Simulation summary

compound & space group & system & method & remark & oxygen-17 hyperfine interaction tensor eigenvalue closest to zero [MHz] & ¹⁷O HFC principal value A_ii (second largest in magnitude) [MHz] & ¹⁷O HFC principal value A_ii (greatest in magnitude) [MHz] & core-polarization contribution to the ¹⁷O isotropic hyperfine coupling constant [MHz] \\
\hline
monoclinic ZrO2 & P21/c & F on O's site next to F on O's site, charge +1, spin 1/2, on the O site with 3 Zr at a mean 2.09 Å and the O site with 3 Zr at a mean 2.09 Å, about C1 symmetry, nucleus: O with 4 Zr at 2.13 to 2.30 Å, 2.13 Å from the atom with the most spin & HSE06 & - & 7.03 & 9.57 & -13.8 & 3.71 \\
monoclinic HfO2 & P21/c & C on O's site next to S on O's site, charge +1, spin 1/2, on the O site with 3 Hf at a mean 2.08 Å and the O site with 3 Hf at a mean 2.08 Å, about C1 symmetry, nucleus: O with 3 Hf at 2.04 to 2.14 Å, 2.77 Å from the atom with the most spin & HSE06 & - & -5.85 & -6.06 & -15.7 & 2.34 \\
ordered Hf₀.₅Zr₀.₅O₂ & No. 7 & (Y_Hf–La_Zr) defect complex, polar orthorhombic phase, Hf and Zr in alternate (001) planes, charge -1, spin 1/2, about C1 symmetry, nucleus: O with 1 O at 2.08 Å, 2 Hf at 2.19 to 2.34 Å and 2 Zr at 2.21 to 2.27 Å, 2.08 Å from the atom with the most spin & HSE06 & this charge is never the stable one & -6.24 & -6.64 & -201 & 55.5 \\
MgO & Fm-3m & Ag on Mg's site, charge +2, spin 1/2, about D4h symmetry, nucleus: O with 1 Ag at 2.02 Å and 5 Mg at 2.15 to 2.27 Å, 2.02 Å from the atom with the most spin, mean of 4 alike & HSE06 & - & -2.17 & -2.36 & -23.6 & 5.34 \\
anatase titanium dioxide & No. 141 & (F_O–Al_Ti) defect complex, charge +1, spin 1/2, about C1 symmetry, nucleus: O with 3 Ti at 1.92 to 1.99 Å, 2.73 Å from the atom with the most spin & HSE06 & a lower, rearranged state exists & -2.15 & -2.30 & -20.6 & 5.05 \\
alpha-quartz SiO2 & P3221 & Sn on Si's site next to interstitial Li, charge 0, spin 1/2, about C1 symmetry, nucleus: O with 1 Si at 1.60 Å, 1 Li at 1.86 Å and 1 Sn at 2.07 Å, 2.07 Å from the atom with the most spin & HSE06 & - & -9.47 & -9.73 & -13.6 & 0.49 \\
quartz-type germanium dioxide & - & (V_O–Y_Ge) defect complex, charge 0, spin 1/2, about C1 symmetry, nucleus: O with 2 Ge at 1.74 to 1.76 Å, 3.36 Å from the atom with the most spin & HSE06 & this charge is never the stable one & -5.47 & -5.62 & -12.6 & 1.60 \\
diamond (carbon) & - & (Sn_C–O_C) defect complex, charge +1, spin 1/2, about Cs symmetry, nucleus: O with 2 C at 1.45 Å and 1 Sn at 1.88 Å, part of the defect, 2.09 Å from the atom with the most spin & HSE06 & - & -203 & -204 & -239 & 5.41 \\
α-alumina & No. 167 & (La_Al–Ga_Al) defect complex, charge +2, spin 1, about C1 symmetry, nucleus: O with 3 Al at 1.87 to 1.99 Å, with the most spin & HSE06 & - & 24.4 & 24.6 & -126 & 42.4 \\
β-gallium oxide & - & (Cl_O–Ca_Ga) defect complex, charge +1, spin 1/2, on the O site with 3 Ga at a mean 1.91 Å and the Ga site with 6 O at a mean 2.00 Å, about C1 symmetry, nucleus: O with 2 Ga at 1.91 to 2.07 Å and 1 Ca at 2.36 Å, with the most spin & HSE06 & - & 75.1 & 78.1 & -309 & 109 \\
wurtzite zinc oxide & - & (Mg_Zn–Ag_Zn) defect complex, charge 0, spin 1/2, about C1 symmetry, nucleus: O with 3 Zn at 1.95 to 1.96 Å and 1 Ag at 2.23 Å, 2.23 Å from the atom with the most spin & HSE06 & - & -7.76 & -7.81 & -74.1 & 18.8 \\
zinc-blende indium phosphide & - & (Si_In–O_P) defect complex, charge +1, spin 1/2, about Cs symmetry, nucleus: O with 1 Si at 1.62 Å and 1 In at 2.27 Å, part of the defect, 3.2 Å from the atom with the most spin & HSE06 & this charge is never the stable one & -118 & -118 & -133 & 0.69 \\
hexagonal lanthanum oxide & No. 164 & (V_O–F_O) defect complex, charge -3, spin 1, on the O site with 6 La at a mean 2.73 Å and the O site with 4 La at a mean 2.39 Å, about C1 symmetry, nucleus: O with 4 La at 2.36 to 2.45 Å, 5.97 Å from the atom with the most spin & HSE06 & the ground state is unsure & -3.43 & -3.49 & -4.65 & 0.21 \\
rutile tin dioxide & No. 136 & point defect W_Sn, charge +1, spin 1/2, about D2h symmetry, nucleus: O with 1 W at 1.95 Å and 2 Sn at 2.15 Å, 1.95 Å from the atom with the most spin, mean of 2 alike & HSE06 & sensitive to the k-mesh & -0.09 & 1.82 & 4.87 & -2.05 \\